Computed values

With transition-state theory on optB88-vdW//r2SCAN+rVV10, we obtain for the reaction [C4H10O3Si]H* + Ru(EtCp)2 → [C4H10O3Si]Ru(EtCp)* + EtCpH (Ru(EtCp)2 = bis(ethylcyclopentadienyl)ruthenium) at a full inhibitor layer of butyltrihydroxysilane (bound by Si(nBu)(OH)3 → SiC4H11O3* + H*; 2.8 per nm²), less one molecule per cell, on methyl-functionalized amorphous SiO$_2$ (model of SiOCH) with 2.8 Si-CH$_3$/nm² and 1.4 OH/nm² (1.45 nm² supercell, gas pressure 10 Pa) (remark: not checked against measurements; one patch of a glass that a learned potential made; the separated products may be too high; the slab may have a lower form; with estimated vibrations) an Arrhenius activation energy for product desorption into the gas phase at 250 °C of 1.41 eV and a common logarithm of k$_{des}$ in s⁻¹ for the volatile product at 250 °C of 5.6.